At the r2SCAN+rVV10 level, glassy silicon oxynitride (SiO0.364N1.091) (remark: a learned potential made the glass; this method failed its lab check; its conductivities tend to be low) shows a Allen-Feldman thermal conductivity (100 K) of 0.474 W/(m K), a Allen-Feldman thermal conductivity (150 K) of 0.768 W/(m K), a Allen-Feldman thermal conductivity (200 K) of 0.997 W/(m K), a Allen-Feldman thermal conductivity (250 K) of 1.17 W/(m K), a Allen-Feldman thermal conductivity (400 K) of 1.48 W/(m K) and a Allen-Feldman thermal conductivity (500 K) of 1.60 W/(m K).
At the r2SCAN+rVV10 level, amorphous In62Sn38 oxide (remark: a learned potential made the glass; this method failed its lab check; its conductivities tend to be low) shows a Allen-Feldman thermal conductivity (100 K) of 0.449 W/(m K), a Allen-Feldman thermal conductivity (150 K) of 0.594 W/(m K), a Allen-Feldman thermal conductivity (200 K) of 0.694 W/(m K), a Allen-Feldman thermal conductivity (250 K) of 0.764 W/(m K), a Allen-Feldman thermal conductivity (400 K) of 0.870 W/(m K) and a Allen-Feldman thermal conductivity (500 K) of 0.902 W/(m K).